First-principles data

| crystal | space group | system | method | remark | result |
|---|---|---|---|---|---|
| Ru2Ni | P-3m1 | Ag substituting for Ni, 25% Ag | SCAN | - | density of electronic states g(E) within roughly 0.4 eV on either side of the Fermi level 1.128 states/eV per atom |
| hexagonal ordered Ta0.5Nb0.5N | #187 | point defect Nb_Ta^×, 36-atom cell | LDA | - | density of electronic states g(E) within roughly 0.4 eV on either side of the Fermi level 0.101 states/eV per atom |
| trigonal Co2PtNi9 | #164 | - | PW91 | - | density of electronic states g(E) within roughly 0.4 eV on either side of the Fermi level 1.421 states/eV per atom; spin polarization near the Fermi level -67.25 %; maximum atom-resolved spin moment 1.857 μ_B |
| beta′-CuZn | - | point defect Fe_Cu, 25% Fe | MS2 | - | density of electronic states g(E) within roughly 0.4 eV on either side of the Fermi level 0.336 states/eV per atom; spin polarization near the Fermi level -0.40 %; net μ_spin per cell 1.291 μ_B; maximum atom-resolved spin moment 1.605 μ_B |
| triclinic PtPd5GeSi2 | #1 | point defect V_Si^× (next to 8 Pd and 1 Pt), 27-atom cell | r²SCAN | - | density of electronic states g(E) within roughly 0.4 eV on either side of the Fermi level 0.333 states/eV per atom |
| orthorhombic Ag2CuSn | #25 | point defect Ga_Sn (site 1 of 2), 25% Ga | PBE | - | density of electronic states g(E) within roughly 0.4 eV on either side of the Fermi level 0.271 states/eV per atom |
| Heusler LiPd2Ga | Fm-3m | neutral Pd vacancy, 32-atom cell | PBE | doubtful | density of electronic states g(E) within roughly 0.4 eV on either side of the Fermi level 0.364 states/eV per atom |
| Ta | Im-3m | - | PBEsol | - | density of electronic states g(E) within roughly 0.4 eV on either side of the Fermi level 1.274 states/eV per atom |
| TiSnS2Se2 | - | two-dimensional crystal | r²SCAN | - | density of electronic states g(E) within roughly 0.4 eV on either side of the Fermi level 0.186 states/eV per atom |
| monoclinic Ge3Si2C | #8 | point defect Bi_Ge (next to 1 C), 1 in 18 | r²SCAN | - | density of electronic states g(E) within roughly 0.4 eV on either side of the Fermi level 0.108 states/eV per atom |
| tetragonal ordered NaZnAs0.5Sb0.5 | #99 | - | revPBE | doubtful | density of electronic states g(E) within roughly 0.4 eV on either side of the Fermi level 0.037 states/eV per atom |
| trigonal ordered Ga0.75Al0.25As0.25Sb0.75 | #156 | point defect Se_Sb (next to 3 Al and 1 Ga), 8.33% Se | PBE | - | density of electronic states g(E) within roughly 0.4 eV on either side of the Fermi level 0.117 states/eV per atom |